{"compound": "rhombohedral Ti3VTe8", "space_group": "No. 166", "system": "two-dimensional (2D) nanosheet, 2 layers", "method": "HSE06+D3(BJ)", "work function Φ [eV]": 5.2}
{"compound": "WNiSi", "space_group": "Pnma", "system": "(001) surface, 13.9 Å film", "method": "r2SCAN+rVV10", "work function Φ [eV]": 4.6}